Calculated properties

SevenNet-0 (machine-learned potential) predicts that the (100) CaMnSi surface in No. 129 (3.9 Å film) has a surface energy γ of 1.02 J/m^2.
PET-OMAD-S (machine-learned potential) predicts that the (010) HgPb<sub>2</sub>Sn surface in No. 8 (6.8 Å film) (remark: doubtful) has a surface energy γ of 0.31 J/m^2.
SevenNet-0 (machine-learned potential) predicts that the (010) Hf<sub>2</sub>ZrTiO<sub>8</sub> surface in No. 35 (10.2 Å film) has a surface energy γ of 0.92 J/m^2.
PBEsol gives the (001) Ni surface (6.9 Å film) a surface energy γ of 2.67 J/m^2. Measurements on Ni (Fm-3m) find a mean surface energy of 2.28 J/m².
PET-OMat-S (machine-learned potential) predicts that the (110) chalcopyrite CuGaSe<sub>2</sub> surface in No. 122 (4.0 Å film) has a surface energy γ of 0.27 J/m^2.
CHGNet 0.3.0 (machine-learned potential) gives the (10-10) surface of layered hexagonal AlN in P63/mmc (14.3 Å film) a surface energy γ of 1.36 J/m^2.
PBEsol predicts that the (11-20) surface of TiSiC2 in R3m (4.8 Å film) has a surface energy γ of 2.27 J/m^2.
PBEsol predicts that the (100) In<sub>2</sub>Ga<sub>3</sub>As<sub>5</sub> surface in No. 5 (4.6 Å film) has a surface energy γ of 0.92 J/m^2.
PBEsol gives the (100) surface of beta-Ga2O3 in C2/m (6.0 Å film) a surface energy γ of 0.55 J/m^2.
optB86b-vdW gives the (0001) hexagonal GeO<sub>2</sub> surface (9.6 Å film) (remark: doubtful: it includes the strain energy of another functional's geometry) a surface energy γ of 0.77 J/m^2.
PBEsol gives the (110) surface of B2 FeCo in Pm-3m (9.9 Å film) a surface energy γ of 2.66 J/m^2.
PBEsol gives the (001) HfO<sub>2</sub> surface in No. 61 (10.1 Å film) a surface energy γ of 1.72 J/m^2.